Relaxed structures from a DFT study of H2 adsorbed on Mo(110) precovered with 6.2 I per nm²

They can include metastable forms and reference structures, such as a clean host or a free molecule. Learned potentials proposed many of the starting structures, and made any amorphous part.

A slab (H2I7Mo64), relaxed in rev-vdW-DF2 with the first 32 atoms held:
73
Lattice="10.9074 0 0 -3.6358 10.2836 0 0 0 25" pbc="T T F"
Mo 0 0 6
Mo 2.727 0 6
Mo 5.454 0 6
Mo 8.181 0 6
Mo -0.909 2.571 6
Mo 1.818 2.571 6
Mo 4.545 2.571 6
Mo 7.272 2.571 6
Mo -1.818 5.142 6
Mo 0.909 5.142 6
Mo 3.636 5.142 6
Mo 6.363 5.142 6
Mo -2.727 7.713 6
Mo 0 7.713 6
Mo 2.727 7.713 6
Mo 5.454 7.713 6
Mo 0.909 1.285 8.226
Mo 3.636 1.285 8.226
Mo 6.363 1.285 8.226
Mo 9.089 1.285 8.226
Mo 0 3.856 8.226
Mo 2.727 3.856 8.226
Mo 5.454 3.856 8.226
Mo 8.181 3.856 8.226
Mo -0.909 6.427 8.226
Mo 1.818 6.427 8.226
Mo 4.545 6.427 8.226
Mo 7.272 6.427 8.226
Mo -1.818 8.998 8.226
Mo 0.909 8.998 8.226
Mo 3.636 8.998 8.226
Mo 6.363 8.998 8.226
Mo 3.645 5.143 10.449
Mo 5.439 7.723 10.412
Mo 7.273 10.275 10.449
Mo 5.45 0.003 10.489
Mo 8.168 0.009 10.452
Mo 1.8 2.584 10.455
Mo 4.55 2.569 10.475
Mo 7.285 2.561 10.461
Mo 9.995 2.572 10.471
Mo 0.906 5.145 10.471
Mo 6.377 5.129 10.468
Mo 9.081 5.148 10.463
Mo -2.71 7.703 10.468
Mo 0.014 7.704 10.46
Mo 2.714 7.722 10.452
Mo -0.905 10.28 10.475
Mo 7.193 6.483 12.533
Mo 9.122 1.244 12.556
Mo 3.561 1.338 12.565
Mo 5.503 3.809 12.586
Mo -0.045 3.889 12.551
Mo 1.868 6.41 12.555
Mo 4.526 6.411 12.634
Mo -1.757 8.967 12.586
Mo 3.675 8.97 12.602
Mo 6.372 9.021 12.634
Mo 0.899 1.266 12.742
Mo 2.742 3.873 12.742
Mo 6.354 1.302 12.762
Mo 8.167 3.844 12.756
Mo -0.902 6.444 12.756
Mo 0.89 9.001 12.762
H 4.229 8.562 14.39
H 3.54 9.067 14.503
I 4.557 0.635 15.012
I 8.12 1.94 15.019
I 1.039 3.122 14.971
I 4.462 4.84 14.984
I 8.272 5.72 14.953
I 0.878 7.124 15.018
I -3.077 9.605 14.984

A slab (H2I7Mo64), relaxed in rev-vdW-DF2 with the first 32 atoms held:
73
Lattice="10.9074 0 0 -3.6358 10.2836 0 0 0 25" pbc="T T F"
Mo 0 0 6
Mo 2.727 0 6
Mo 5.454 0 6
Mo 8.181 0 6
Mo -0.909 2.571 6
Mo 1.818 2.571 6
Mo 4.545 2.571 6
Mo 7.272 2.571 6
Mo -1.818 5.142 6
Mo 0.909 5.142 6
Mo 3.636 5.142 6
Mo 6.363 5.142 6
Mo -2.727 7.713 6
Mo 0 7.713 6
Mo 2.727 7.713 6
Mo 5.454 7.713 6
Mo 0.909 1.285 8.226
Mo 3.636 1.285 8.226
Mo 6.363 1.285 8.226
Mo 9.089 1.285 8.226
Mo 0 3.856 8.226
Mo 2.727 3.856 8.226
Mo 5.454 3.856 8.226
Mo 8.181 3.856 8.226
Mo -0.909 6.427 8.226
Mo 1.818 6.427 8.226
Mo 4.545 6.427 8.226
Mo 7.272 6.427 8.226
Mo -1.818 8.998 8.226
Mo 0.909 8.998 8.226
Mo 3.636 8.998 8.226
Mo 6.363 8.998 8.226
Mo 0.002 0.012 10.436
Mo 3.634 5.129 10.435
Mo 2.745 7.712 10.425
Mo 8.163 7.713 10.425
Mo -0.901 2.56 10.46
Mo 1.818 2.571 10.471
Mo 4.536 2.582 10.46
Mo 7.272 2.571 10.456
Mo -1.815 5.148 10.484
Mo 0.91 5.148 10.454
Mo 6.372 5.147 10.486
Mo 0 7.713 10.477
Mo 5.454 7.713 10.454
Mo -0.911 10.278 10.454
Mo 1.815 10.277 10.483
Mo 4.535 10.279 10.487
Mo 4.478 6.454 12.546
Mo 6.429 8.971 12.549
Mo 0.93 1.263 12.565
Mo 6.316 1.341 12.574
Mo 8.229 3.801 12.574
Mo 2.705 3.878 12.564
Mo 1.84 6.41 12.64
Mo -1.006 6.476 12.578
Mo 1.006 8.949 12.576
Mo -1.84 9.015 12.641
Mo 3.626 1.284 12.743
Mo 9.075 1.293 12.713
Mo 5.469 3.849 12.715
Mo 0.01 3.859 12.743
Mo 7.261 6.405 12.757
Mo 3.646 9.021 12.758
I 0.369 5.792 14.944
I 5.442 7.713 14.87
I -0.366 9.642 14.94
I -0.153 1.969 14.998
I 3.787 3.175 14.997
I 7.123 0.541 15.064
I 7.414 4.603 15.061
H -2.52 7.663 16.974
H -2.525 7.667 17.726

A slab (H2I7Mo64), relaxed in rev-vdW-DF2 with the first 32 atoms held:
73
Lattice="10.9074 0 0 -3.6358 10.2836 0 0 0 25" pbc="T T F"
Mo 0 0 6
Mo 2.727 0 6
Mo 5.454 0 6
Mo 8.181 0 6
Mo -0.909 2.571 6
Mo 1.818 2.571 6
Mo 4.545 2.571 6
Mo 7.272 2.571 6
Mo -1.818 5.142 6
Mo 0.909 5.142 6
Mo 3.636 5.142 6
Mo 6.363 5.142 6
Mo -2.727 7.713 6
Mo 0 7.713 6
Mo 2.727 7.713 6
Mo 5.454 7.713 6
Mo 0.909 1.285 8.226
Mo 3.636 1.285 8.226
Mo 6.363 1.285 8.226
Mo 9.089 1.285 8.226
Mo 0 3.856 8.226
Mo 2.727 3.856 8.226
Mo 5.454 3.856 8.226
Mo 8.181 3.856 8.226
Mo -0.909 6.427 8.226
Mo 1.818 6.427 8.226
Mo 4.545 6.427 8.226
Mo 7.272 6.427 8.226
Mo -1.818 8.998 8.226
Mo 0.909 8.998 8.226
Mo 3.636 8.998 8.226
Mo 6.363 8.998 8.226
Mo -0.891 2.57 10.425
Mo 4.527 2.572 10.425
Mo 3.638 5.155 10.435
Mo 7.27 10.271 10.437
Mo 2.737 0.005 10.487
Mo 5.456 0.006 10.483
Mo 8.182 0.006 10.454
Mo 1.818 2.571 10.454
Mo 7.272 2.571 10.477
Mo 0.899 5.137 10.486
Mo 6.361 5.136 10.454
Mo 9.087 5.135 10.484
Mo 0 7.713 10.456
Mo 2.735 7.702 10.46
Mo 5.454 7.713 10.471
Mo 8.173 7.724 10.461
Mo 0.843 1.313 12.548
Mo 2.793 3.83 12.546
Mo 6.265 1.334 12.576
Mo 9.111 1.269 12.641
Mo 8.277 3.808 12.578
Mo 5.432 3.873 12.639
Mo 4.567 6.405 12.565
Mo -0.956 6.482 12.574
Mo 0.956 8.943 12.574
Mo 6.341 9.02 12.565
Mo 1.804 6.435 12.712
Mo 7.261 6.425 12.743
Mo -1.803 8.99 12.715
Mo 3.646 9 12.743
Mo 3.625 1.262 12.758
Mo 0.01 3.879 12.758
I 7.637 0.643 14.94
I 1.827 2.572 14.869
I 6.9 4.493 14.944
I 3.483 7.109 14.996
I 7.423 8.315 14.998
I -0.147 5.68 15.064
I 0.145 9.742 15.063
H 9.718 2.765 16.987
H 9.828 2.597 17.712

A slab (H2I7Mo64), relaxed in rev-vdW-DF2 with the first 32 atoms held:
73
Lattice="10.9074 0 0 -3.6358 10.2836 0 0 0 25" pbc="T T F"
Mo 0 0 6
Mo 2.727 0 6
Mo 5.454 0 6
Mo 8.181 0 6
Mo -0.909 2.571 6
Mo 1.818 2.571 6
Mo 4.545 2.571 6
Mo 7.272 2.571 6
Mo -1.818 5.142 6
Mo 0.909 5.142 6
Mo 3.636 5.142 6
Mo 6.363 5.142 6
Mo -2.727 7.713 6
Mo 0 7.713 6
Mo 2.727 7.713 6
Mo 5.454 7.713 6
Mo 0.909 1.285 8.226
Mo 3.636 1.285 8.226
Mo 6.363 1.285 8.226
Mo 9.089 1.285 8.226
Mo 0 3.856 8.226
Mo 2.727 3.856 8.226
Mo 5.454 3.856 8.226
Mo 8.181 3.856 8.226
Mo -0.909 6.427 8.226
Mo 1.818 6.427 8.226
Mo 4.545 6.427 8.226
Mo 7.272 6.427 8.226
Mo -1.818 8.998 8.226
Mo 0.909 8.998 8.226
Mo 3.636 8.998 8.226
Mo 6.363 8.998 8.226
Mo 4.551 2.554 10.425
Mo 7.283 2.577 10.437
Mo -0.011 7.706 10.435
Mo 2.72 7.73 10.425
Mo 0 0 10.455
Mo 2.728 0.011 10.486
Mo 5.454 0 10.454
Mo 1.823 2.576 10.484
Mo 9.986 2.575 10.461
Mo -1.818 5.142 10.471
Mo 0.914 5.145 10.454
Mo 3.636 5.142 10.477
Mo 6.358 5.139 10.454
Mo -2.714 7.709 10.46
Mo 5.449 7.708 10.483
Mo 4.543 10.273 10.487
Mo 6.315 1.339 12.548
Mo 0.955 8.945 12.546
Mo 0.842 1.311 12.575
Mo 2.805 3.782 12.578
Mo 5.477 3.841 12.641
Mo 8.153 3.869 12.565
Mo -0.881 6.414 12.565
Mo 1.795 6.443 12.639
Mo 4.467 6.503 12.576
Mo 6.43 8.973 12.574
Mo 9.102 1.274 12.714
Mo -0.001 3.867 12.743
Mo 7.273 6.417 12.743
Mo -1.83 9.008 12.71
Mo 3.618 1.268 12.758
Mo 3.654 9.016 12.758
I 1.7 4.852 14.944
I 5.576 5.44 14.94
I 1.82 10.274 14.869
I 9.179 3.084 14.998
I -1.906 7.204 14.996
I 1.869 0.822 15.066
I 5.407 9.469 15.064
H 4.34 2.773 16.991
H 4.568 2.704 17.705

A slab (H2I7Mo64), relaxed in rev-vdW-DF2 with the first 32 atoms held:
73
Lattice="10.9074 0 0 -3.6358 10.2836 0 0 0 25" pbc="T T F"
Mo 0 0 6
Mo 2.727 0 6
Mo 5.454 0 6
Mo 8.181 0 6
Mo -0.909 2.571 6
Mo 1.818 2.571 6
Mo 4.545 2.571 6
Mo 7.272 2.571 6
Mo -1.818 5.142 6
Mo 0.909 5.142 6
Mo 3.636 5.142 6
Mo 6.363 5.142 6
Mo -2.727 7.713 6
Mo 0 7.713 6
Mo 2.727 7.713 6
Mo 5.454 7.713 6
Mo 0.909 1.285 8.226
Mo 3.636 1.285 8.226
Mo 6.363 1.285 8.226
Mo 9.089 1.285 8.226
Mo 0 3.856 8.226
Mo 2.727 3.856 8.226
Mo 5.454 3.856 8.226
Mo 8.181 3.856 8.226
Mo -0.909 6.427 8.226
Mo 1.818 6.427 8.226
Mo 4.545 6.427 8.226
Mo 7.272 6.427 8.226
Mo -1.818 8.998 8.226
Mo 0.909 8.998 8.226
Mo 3.636 8.998 8.226
Mo 6.363 8.998 8.226
Mo 3.648 5.141 10.448
Mo 5.443 7.72 10.404
Mo -3.631 10.272 10.447
Mo 5.436 0.013 10.474
Mo 1.802 2.582 10.453
Mo 4.548 2.57 10.476
Mo 7.285 2.56 10.462
Mo 9.995 2.569 10.471
Mo 0.91 5.146 10.47
Mo 6.375 5.131 10.473
Mo 9.079 5.149 10.459
Mo -2.713 7.705 10.473
Mo 0.015 7.704 10.461
Mo 2.724 7.733 10.467
Mo -0.907 10.281 10.476
Mo 4.525 10.28 10.468
Mo -0.051 3.894 12.547
Mo 7.188 6.486 12.533
Mo 9.126 1.237 12.556
Mo 3.564 1.337 12.568
Mo 5.502 3.808 12.577
Mo 1.872 6.414 12.557
Mo 4.517 6.435 12.645
Mo -1.757 8.968 12.576
Mo 3.683 8.964 12.566
Mo 6.347 9.021 12.645
Mo 0.903 1.272 12.743
Mo 2.738 3.867 12.743
Mo 6.353 1.278 12.759
Mo 8.173 3.845 12.756
Mo -0.899 6.438 12.756
Mo 0.915 9.008 12.756
I 4.578 0.621 15.005
I 8.111 1.93 15.01
I 1.038 3.121 14.968
I 4.459 4.842 14.974
I 8.271 5.721 14.956
I 0.884 7.135 15.014
I -3.074 9.605 14.974
H 4.654 8.343 16.567
H 4.264 8.623 17.146

A slab (H2I7Mo64), relaxed in rev-vdW-DF2 with the first 32 atoms held:
73
Lattice="10.9074 0 0 -3.6358 10.2836 0 0 0 25" pbc="T T F"
Mo 0 0 6
Mo 2.727 0 6
Mo 5.454 0 6
Mo 8.181 0 6
Mo -0.909 2.571 6
Mo 1.818 2.571 6
Mo 4.545 2.571 6
Mo 7.272 2.571 6
Mo -1.818 5.142 6
Mo 0.909 5.142 6
Mo 3.636 5.142 6
Mo 6.363 5.142 6
Mo -2.727 7.713 6
Mo 0 7.713 6
Mo 2.727 7.713 6
Mo 5.454 7.713 6
Mo 0.909 1.285 8.226
Mo 3.636 1.285 8.226
Mo 6.363 1.285 8.226
Mo 9.089 1.285 8.226
Mo 0 3.856 8.226
Mo 2.727 3.856 8.226
Mo 5.454 3.856 8.226
Mo 8.181 3.856 8.226
Mo -0.909 6.427 8.226
Mo 1.818 6.427 8.226
Mo 4.545 6.427 8.226
Mo 7.272 6.427 8.226
Mo -1.818 8.998 8.226
Mo 0.909 8.998 8.226
Mo 3.636 8.998 8.226
Mo 6.363 8.998 8.226
Mo 5.442 0.008 10.403
Mo 7.277 2.561 10.446
Mo 0.012 7.711 10.448
Mo 2.723 0.019 10.469
Mo -0.907 2.568 10.476
Mo 1.801 2.583 10.475
Mo 4.525 2.568 10.466
Mo 0.913 5.14 10.476
Mo 3.649 5.131 10.461
Mo 6.359 5.141 10.471
Mo 9.075 5.152 10.454
Mo -2.726 7.716 10.47
Mo 2.738 7.702 10.473
Mo 5.443 7.722 10.46
Mo -3.621 10.276 10.461
Mo 4.559 10.278 10.472
Mo 7.219 6.464 12.547
Mo 3.552 9.058 12.533
Mo 3.688 1.249 12.565
Mo 6.349 1.311 12.641
Mo 9.149 1.258 12.578
Mo 5.489 3.81 12.557
Mo -0.07 3.907 12.568
Mo 1.867 6.378 12.579
Mo -1.763 8.977 12.553
Mo 0.883 9.003 12.644
Mo 8.175 3.845 12.744
Mo -0.897 6.438 12.743
Mo 0.914 1.298 12.763
Mo 2.722 3.852 12.761
Mo 4.539 6.419 12.756
Mo 6.368 9.007 12.754
I 7.82 1.898 14.977
I 0.943 3.189 15.007
I 4.474 4.517 15.009
I 8.31 5.695 14.969
I 0.823 7.419 14.977
I 4.631 8.3 14.958
I -2.752 9.707 15.008
H 4.539 0.994 16.526
H 3.826 1.146 16.71

A slab (I7Mo64), relaxed in rev-vdW-DF2 with the first 32 atoms held:
71
Lattice="10.9074 0 0 -3.6358 10.2836 0 0 0 25" pbc="T T F"
Mo 0 0 6
Mo 2.727 0 6
Mo 5.454 0 6
Mo 8.181 0 6
Mo -0.909 2.571 6
Mo 1.818 2.571 6
Mo 4.545 2.571 6
Mo 7.272 2.571 6
Mo -1.818 5.142 6
Mo 0.909 5.142 6
Mo 3.636 5.142 6
Mo 6.363 5.142 6
Mo -2.727 7.713 6
Mo 0 7.713 6
Mo 2.727 7.713 6
Mo 5.454 7.713 6
Mo 0.909 1.285 8.226
Mo 3.636 1.285 8.226
Mo 6.363 1.285 8.226
Mo 9.089 1.285 8.226
Mo 0 3.856 8.226
Mo 2.727 3.856 8.226
Mo 5.454 3.856 8.226
Mo 8.181 3.856 8.226
Mo -0.909 6.427 8.226
Mo 1.818 6.427 8.226
Mo 4.545 6.427 8.226
Mo 7.272 6.427 8.226
Mo -1.818 8.998 8.226
Mo 0.909 8.998 8.226
Mo 3.636 8.998 8.226
Mo 6.363 8.998 8.226
Mo 3.648 5.141 10.448
Mo 5.443 7.72 10.404
Mo -3.631 10.273 10.448
Mo 5.436 0.013 10.474
Mo 1.802 2.582 10.453
Mo 4.548 2.57 10.476
Mo 7.285 2.56 10.46
Mo 9.995 2.568 10.47
Mo 0.91 5.146 10.47
Mo 6.374 5.131 10.473
Mo 9.079 5.15 10.46
Mo -2.713 7.705 10.473
Mo 0.015 7.704 10.46
Mo 2.724 7.733 10.469
Mo -0.907 10.281 10.476
Mo 4.525 10.28 10.468
Mo -0.051 3.893 12.546
Mo 7.188 6.487 12.534
Mo 9.124 1.239 12.556
Mo 3.563 1.337 12.567
Mo 5.503 3.806 12.578
Mo 1.873 6.41 12.556
Mo 4.519 6.434 12.645
Mo -1.754 8.968 12.578
Mo 3.685 8.963 12.564
Mo 6.348 9.021 12.644
Mo 0.902 1.272 12.743
Mo 2.738 3.868 12.743
Mo 6.353 1.278 12.761
Mo 8.174 3.845 12.755
Mo -0.9 6.437 12.755
Mo 0.912 9.01 12.76
I 4.574 0.622 15.004
I 8.11 1.926 15.012
I 1.037 3.123 14.967
I 4.46 4.843 14.975
I 8.272 5.72 14.955
I 0.887 7.138 15.012
I -3.08 9.606 14.974
